Calculated properties

## intermetallic MnPt6Cu (#123)
r²SCAN results
NN Pt–Cu separation: 2.73 Å
shortest Pt–Pt distance: 2.73 Å
NN Mn–Pt separation: 2.75 Å

## intermetallic CaPdPtIn (#216)
r²SCAN results
R(450 nm): 44 %
R(550 nm): 61 %
R(633 nm): 72 %
R(650 nm): 73 %

## BiAgSeS (#186)
r2SCAN+rVV10 results
splitting of the top two valence bands: 0.00 eV

## Mn5Pt6Cu (Immm)
r²SCAN results
magnetization M: 0.00 μ_B/atom

## ytterbium silver silicide (YbAgSi) (#189)
r²SCAN results
R(450 nm): 45 %
R(550 nm): 43 %
R(633 nm): 42 %
R(650 nm): 42 %

## Ca6Si6O19H2 (#2)
r²SCAN results
electron occupation of the 1s subshell per hydrogen atom: 0.3
normalized first moment of the occupied H 1s projected density of states about the VBM: -4.46 eV
electron occupation of the 3p subshell per silicon atom: 0.9
normalized first moment of the occupied Si 3p projected density of states about the VBM: -4.37 eV
electron occupation of the 2p subshell per oxygen atom: 5.2
normalized first moment of the occupied O 2p projected density of states about the VBM: -2.39 eV

## Tl2SnBr6 (I4/m)
r2SCAN+rVV10 results
atomic volume: 31.3 Å^3/atom

## calcium magnesium indium chloride (CaMgIn2Cl6) (#148)
r2SCAN+rVV10 results
splitting of the top two valence bands: 0.02 eV

## intermetallic TaMoNi6 (#25)
r²SCAN results
average Ta Bader charge: 1.37 e
average Mo Bader charge: 0.79 e
average Ni Bader charge: -0.36 e

## Ni5CoS8 (F-43m)
r²SCAN results
B0: 92 GPa

## intermetallic Cu5Zn6 (#71)
r²SCAN results
electron occupation of the 3d subshell per copper atom: 9.8
barycentre of the filled part of the Cu 3d band referenced to the Fermi energy: -3.41 eV
electron occupation of the 3d subshell per zinc atom: 10
barycentre of the filled part of the Zn 3d band referenced to the Fermi energy: -7.64 eV

## thallium osmium bromide (TlOsBr6) (#15)
r2SCAN+rVV10 shifted to the HSE06 gap results
RI (long-wavelength limit): 2.80
optical permittivity ε_opt: 7.87
RI at 589 nm: 2.35
long-wavelength Δn: 0.123
birefringence Δn at 589 nm: 0.417
lowest photon energy with direct absorption coefficient α_dir ≥ 1 μm⁻¹: 1.24 eV

## intermetallic CaMgAg4Zn2 (#166)
r²SCAN results
electric field gradient Vzz at Ca: -0.90 ×10²¹ V/m²
ηQ(Ca): 0.00
Ca quadrupolar coupling constant CQ (absolute value): 0.891 MHz
highest nuclear quadrupole resonance frequency of calcium: 0.191 MHz
electric field gradient Vzz at Mg: -0.10 ×10²¹ V/m²
ηQ(Mg): 0.00

## GaLuTeO6 (#149)
r²SCAN results
r²SCAN energy gap without spin-orbit interaction: 3.87 eV

## zirconium gallium sulfide (Zr5Ga3S) (#193)
r²SCAN results
electric field gradient Vzz at Ga: 4.96 ×10²¹ V/m²
ηQ(Ga): 0.30
Ga quadrupolar coupling constant CQ (absolute value): 20.5 MHz
highest nuclear quadrupole resonance frequency of gallium: 10.4 MHz
electric field gradient Vzz at S: -2.90 ×10²¹ V/m²
ηQ(S): 0.00

## La4Sb2PSe (P2/m)
r2SCAN+rVV10 results
computed fundamental gap including spin–orbit effects: 0.00 eV

## C6H8MnO4 (#15)
r2SCAN+rVV10 results
average Bader volume per Mn atom: 9.9 Å^3
average Bader volume per H atom: 7.2 Å^3
average Bader volume per C atom: 7.3 Å^3
average Bader volume per O atom: 15.0 Å^3

## Ga3Al (Cmmm)
r²SCAN results
average Ga Bader charge: -0.20 e
average Al Bader charge: 0.61 e

## Sc2RhGe2 (C2/m)
r²SCAN results
unscreened plasma frequency: 2.62 eV
root mean square (RMS) electron velocity on the Fermi surface: 3.41 ×10⁵ m/s
figure of merit ρ0λ: 25.6 ×10⁻¹⁶ Ω m²
ħω_p,min: 2.07 eV
maximum plasma frequency: 3.00 eV
resistivity–mean free path product along the best axis: 19.6 ×10⁻¹⁶ Ω m²

## Sr4Nb2O9 (C2/c)
r²SCAN results
splitting of the top two valence bands: 0.00 eV

## C14H14N2O3 (#2)
r2SCAN+rVV10 results
m*h (24° off [1−11]): 1.4 m_0
m*h (24° off [1−1−1]): 3.8 m_0

## CaMgAuGa (C2/m)
r²SCAN results
atomic volume: 21.7 Å^3/atom

## C12H12Eu2O16 (#2)
r2SCAN+rVV10 results
B0: 35 GPa

## strontium silver indium fluoride (SrAg2InF8) (#2)
r2SCAN + spin-orbit coupling results
magnetization due to electron spin: 0.07 T